DFT results

According to r2SCAN meta-GGA, ErAsSe (Pnma) (at 300 K) has a cubic forces at classical thermal displacements percent of harmonic of 17, a four phonon percent of heat carrying phonons scattering of 9 and a tunnelling percent of conductivity of 2.
According to r2SCAN meta-GGA, ZnTiN2 (P3m1) has a strongest infrared line of 246 cm-1, a strongest infrared line's intensity of 5846 km/mol, a total infrared intensity of 8943 km/mol and a highest polar longitudinal frequency of 742 cm-1.